DFT results

We ran LDA on a 2D sheet of BiSbS3 (+0.8% biaxial strain in its plane) (remark: doubtful) and found that its electron affinity is 5.39 eV.